Task: estimate the ωB97X-D3(BJ) result for the insertion reaction GeCl4 + SiHCl → GeCl3SiHCl2 in the gas phase.
Answer: Hirshfeld charge of the germanium atom in the product 0.31 e and Hirshfeld charge of the silicon atom in the product 0.28 e